{"compound": "O1 S2 Tb2", "space_group": "P21/c", "method": "DFT (r2SCAN)", "root-mean-square displacement of Tb along one axis at 0 K [Å]": 0.032, "root-mean-square displacement of O along one axis at 0 K [Å]": 0.053, "root-mean-square displacement of S along one axis at 0 K [Å]": 0.050}
{"compound": "Ag1 O4 Pd1 Rh1", "space_group": "Imma", "method": "DFT (r2SCAN)", "root-mean-square displacement of Ag along one axis at 0 K [Å]": 0.043, "root-mean-square displacement of Pd along one axis at 0 K [Å]": 0.030, "root-mean-square displacement of Rh along one axis at 0 K [Å]": 0.030, "root-mean-square displacement of O along one axis at 0 K [Å]": 0.052}
{"compound": "Y2Ni2Ga", "space_group": "Immm", "method": "DFT (r2SCAN)", "root-mean-square displacement of Y along one axis at 0 K [Å]": 0.041, "root-mean-square displacement of Ni along one axis at 0 K [Å]": 0.048, "root-mean-square displacement of Ga along one axis at 0 K [Å]": 0.043}
{"compound": "Co1 Cu2 O2 S2 Sr2", "space_group": "I4/mmm", "method": "DFT (r2SCAN)", "root-mean-square displacement of Sr along one axis at 0 K [Å]": 0.041, "root-mean-square displacement of Cu along one axis at 0 K [Å]": 0.058, "root-mean-square displacement of Co along one axis at 0 K [Å]": 0.042, "root-mean-square displacement of O along one axis at 0 K [Å]": 0.060, "root-mean-square displacement of S along one axis at 0 K [Å]": 0.053}
{"compound": "Ba1 Hf1 N2", "space_group": "P4/nmm", "method": "DFT (r2SCAN)", "root-mean-square displacement of Ba along one axis at 0 K [Å]": 0.039, "root-mean-square displacement of Hf along one axis at 0 K [Å]": 0.027, "root-mean-square displacement of N along one axis at 0 K [Å]": 0.060}
{"compound": "Cs2KVF6", "space_group": "R-3m", "method": "r2SCAN+U", "root-mean-square displacement of Cs along one axis at 0 K [Å]": 0.047, "root-mean-square displacement of K along one axis at 0 K [Å]": 0.055, "root-mean-square displacement of V along one axis at 0 K [Å]": 0.042, "root-mean-square displacement of F along one axis at 0 K [Å]": 0.074}
{"compound": "mercury(II) orthoborate", "space_group": "R-3c", "method": "r2SCAN+rVV10", "root-mean-square displacement of Hg along one axis at 0 K [Å]": 0.037, "root-mean-square displacement of B along one axis at 0 K [Å]": 0.055, "root-mean-square displacement of O along one axis at 0 K [Å]": 0.062}
{"compound": "high-pressure orthorhombic iron tetraphosphide", "method": "DFT (r2SCAN)", "root-mean-square displacement of Fe along one axis at 0 K [Å]": 0.034, "root-mean-square displacement of P along one axis at 0 K [Å]": 0.042}
{"compound": "Ca1 O6 Ti2 Zn1", "space_group": "C2/c", "method": "DFT (r2SCAN)", "root-mean-square displacement of Ca along one axis at 0 K [Å]": 0.051, "root-mean-square displacement of Zn along one axis at 0 K [Å]": 0.044, "root-mean-square displacement of Ti along one axis at 0 K [Å]": 0.039, "root-mean-square displacement of O along one axis at 0 K [Å]": 0.060}
{"compound": "InTe", "space_group": "Fm-3m", "method": "r2SCAN+rVV10", "root-mean-square displacement of In along one axis at 0 K [Å]": 0.046, "root-mean-square displacement of Te along one axis at 0 K [Å]": 0.043}
{"compound": "Sr2Cu(HSeO3)2(SeO3)2", "space_group": "P-1", "method": "DFT (r2SCAN)", "root-mean-square displacement of Sr along one axis at 0 K [Å]": 0.043, "root-mean-square displacement of Cu along one axis at 0 K [Å]": 0.043, "root-mean-square displacement of H along one axis at 0 K [Å]": 0.135, "root-mean-square displacement of Se along one axis at 0 K [Å]": 0.041, "root-mean-square displacement of O along one axis at 0 K [Å]": 0.066}
{"compound": "N4 Ta1 Ti3", "space_group": "Pm-3m", "method": "DFT (r2SCAN)", "root-mean-square displacement of Ti along one axis at 0 K [Å]": 0.042, "root-mean-square displacement of Ta along one axis at 0 K [Å]": 0.028, "root-mean-square displacement of N along one axis at 0 K [Å]": 0.050}
{"compound": "CoSb2-type iridium dinitride", "method": "DFT (r2SCAN)", "root-mean-square displacement of Ir along one axis at 0 K [Å]": 0.022, "root-mean-square displacement of N along one axis at 0 K [Å]": 0.044}
{"compound": "Al1 Cr1 S3", "space_group": "Cmc21", "method": "r2SCAN+rVV10", "root-mean-square displacement of Al along one axis at 0 K [Å]": 0.052, "root-mean-square displacement of Cr along one axis at 0 K [Å]": 0.042, "root-mean-square displacement of S along one axis at 0 K [Å]": 0.050}
{"compound": "BaMn(SO4)2", "space_group": "R-3", "method": "r2SCAN+U", "root-mean-square displacement of Ba along one axis at 0 K [Å]": 0.039, "root-mean-square displacement of Mn along one axis at 0 K [Å]": 0.046, "root-mean-square displacement of S along one axis at 0 K [Å]": 0.043, "root-mean-square displacement of O along one axis at 0 K [Å]": 0.063}
{"compound": "Ba1 Co1 O1 S1", "space_group": "Cmcm", "method": "DFT (r2SCAN)", "root-mean-square displacement of Ba along one axis at 0 K [Å]": 0.038, "root-mean-square displacement of Co along one axis at 0 K [Å]": 0.043, "root-mean-square displacement of O along one axis at 0 K [Å]": 0.067, "root-mean-square displacement of S along one axis at 0 K [Å]": 0.052}
{"compound": "H12 Li4 N6 Zn1", "space_group": "C2221", "method": "DFT (r2SCAN)", "root-mean-square displacement of Li along one axis at 0 K [Å]": 0.088, "root-mean-square displacement of Zn along one axis at 0 K [Å]": 0.052, "root-mean-square displacement of N along one axis at 0 K [Å]": 0.072, "root-mean-square displacement of H along one axis at 0 K [Å]": 0.156}
{"compound": "Bi2 Cl1 Lu1 O4", "space_group": "P4/mmm", "method": "DFT (r2SCAN)", "root-mean-square displacement of Lu along one axis at 0 K [Å]": 0.031, "root-mean-square displacement of Bi along one axis at 0 K [Å]": 0.029, "root-mean-square displacement of O along one axis at 0 K [Å]": 0.055, "root-mean-square displacement of Cl along one axis at 0 K [Å]": 0.064}
{"compound": "Mg1 S2 Zn1", "space_group": "P-4m2", "method": "DFT (r2SCAN)", "root-mean-square displacement of Mg along one axis at 0 K [Å]": 0.059, "root-mean-square displacement of Zn along one axis at 0 K [Å]": 0.048, "root-mean-square displacement of S along one axis at 0 K [Å]": 0.052}
{"compound": "Ca2 O6 W1 Zr1", "space_group": "P21/c", "method": "r2SCAN+U", "root-mean-square displacement of Ca along one axis at 0 K [Å]": 0.049, "root-mean-square displacement of Zr along one axis at 0 K [Å]": 0.032, "root-mean-square displacement of W along one axis at 0 K [Å]": 0.026, "root-mean-square displacement of O along one axis at 0 K [Å]": 0.057}
{"compound": "monoclinic 6H-perovskite Ba3CaIr2O9", "method": "DFT (r2SCAN)", "root-mean-square displacement of Ba along one axis at 0 K [Å]": 0.040, "root-mean-square displacement of Ca along one axis at 0 K [Å]": 0.042, "root-mean-square displacement of Ir along one axis at 0 K [Å]": 0.027, "root-mean-square displacement of O along one axis at 0 K [Å]": 0.062}
{"compound": "Ba2 Ga1 O1 Sb1", "space_group": "P21/m", "method": "r2SCAN+rVV10", "root-mean-square displacement of Ba along one axis at 0 K [Å]": 0.041, "root-mean-square displacement of Ga along one axis at 0 K [Å]": 0.047, "root-mean-square displacement of Sb along one axis at 0 K [Å]": 0.041, "root-mean-square displacement of O along one axis at 0 K [Å]": 0.064}
{"compound": "Ba4 Fe1 O8 Ta1", "space_group": "Cmmm", "method": "r2SCAN+U", "root-mean-square displacement of Ba along one axis at 0 K [Å]": 0.036, "root-mean-square displacement of Fe along one axis at 0 K [Å]": 0.040, "root-mean-square displacement of Ta along one axis at 0 K [Å]": 0.027, "root-mean-square displacement of O along one axis at 0 K [Å]": 0.060}
{"compound": "Heusler Co2TiAl", "space_group": "Fm-3m", "method": "DFT (r2SCAN)", "root-mean-square displacement of Co along one axis at 0 K [Å]": 0.038, "root-mean-square displacement of Ti along one axis at 0 K [Å]": 0.038, "root-mean-square displacement of Al along one axis at 0 K [Å]": 0.046}
{"compound": "Ho1 S2 Tl1", "space_group": "R-3m", "method": "r2SCAN+rVV10", "root-mean-square displacement of Tl along one axis at 0 K [Å]": 0.045, "root-mean-square displacement of Ho along one axis at 0 K [Å]": 0.034, "root-mean-square displacement of S along one axis at 0 K [Å]": 0.052}
{"compound": "HfTa3C4", "space_group": "Pm-3m", "method": "DFT (r2SCAN)", "root-mean-square displacement of Hf along one axis at 0 K [Å]": 0.025, "root-mean-square displacement of Ta along one axis at 0 K [Å]": 0.027, "root-mean-square displacement of C along one axis at 0 K [Å]": 0.050}
{"compound": "ethylenediammonium tetrachlorocadmate", "space_group": "P21/c", "method": "r2SCAN+rVV10", "root-mean-square displacement of N along one axis at 0 K [Å]": 0.076, "root-mean-square displacement of H along one axis at 0 K [Å]": 0.147, "root-mean-square displacement of Cd along one axis at 0 K [Å]": 0.045, "root-mean-square displacement of C along one axis at 0 K [Å]": 0.077, "root-mean-square displacement of Cl along one axis at 0 K [Å]": 0.067}
{"compound": "orthorhombic-I zirconium(IV) oxide", "method": "DFT (r2SCAN)", "root-mean-square displacement of Zr along one axis at 0 K [Å]": 0.031, "root-mean-square displacement of O along one axis at 0 K [Å]": 0.054}
{"compound": "bismuth manganese trioxide", "space_group": "Pnma", "method": "r2SCAN+U", "root-mean-square displacement of Bi along one axis at 0 K [Å]": 0.033, "root-mean-square displacement of Mn along one axis at 0 K [Å]": 0.038, "root-mean-square displacement of O along one axis at 0 K [Å]": 0.061}
{"compound": "Mg1 Se2 Zn1", "space_group": "R3m", "method": "r2SCAN+rVV10", "root-mean-square displacement of Mg along one axis at 0 K [Å]": 0.060, "root-mean-square displacement of Zn along one axis at 0 K [Å]": 0.050, "root-mean-square displacement of Se along one axis at 0 K [Å]": 0.045}
{"compound": "Gd2S3-type scandium sesquioxide", "method": "DFT (r2SCAN)", "root-mean-square displacement of Sc along one axis at 0 K [Å]": 0.041, "root-mean-square displacement of O along one axis at 0 K [Å]": 0.054}
{"compound": "Ge1 Mo1 Zr1", "space_group": "Pnma", "method": "DFT (r2SCAN)", "root-mean-square displacement of Zr along one axis at 0 K [Å]": 0.034, "root-mean-square displacement of Mo along one axis at 0 K [Å]": 0.032, "root-mean-square displacement of Ge along one axis at 0 K [Å]": 0.036}